Crystal, Space group, System, Theory, Result
HfS3, P21/m, Hf vacancy, r²SCAN+rVV10 with HSE06 band edges, number of unpaired electrons (q = -1) 1; number of unpaired electrons (q = -2) 0.00
LiCuCO3, "P21/c, No. 14", "point defect F(O), Wyckoff 4e, x = 0.15, y = 0.24, z = 0.45", r²SCAN with HSE06 band edges, number of unpaired electrons (q = +1) 0.00; number of unpaired electrons (q = 0) 1; number of unpaired electrons (q = -1) 0.00
TlCd(NO2)3, "R3, No. 146", point defect H(i), r²SCAN with HSE06 band edges, number of unpaired electrons (q = +1) 0.00; number of unpaired electrons (q = 0) 1; number of unpaired electrons (q = -1) 0.00
BiGaTeO6, "P312, No. 149", point defect Ga(Bi), r²SCAN with HSE06 band edges, number of unpaired electrons (q = 0) 0.00; number of unpaired electrons (q = -1) 1; number of unpaired electrons (q = -2) 0.00